Simulation summary

[r2SCAN, contact part] AlFe2W8 (space group #139), element: Fe: contact hyperfine field at Fe = 16.6 T